DFT results

DFT (PBE) predicts that a (010)-oriented anticotunnite Na2S surface (10.8 Å film) has a calculated direct gap Eg,dir of 1.821 eV.
DFT (PBE) predicts that SnHfO4 in P21/c, No. 14 has a V/N of 12.9 Å³ per atom.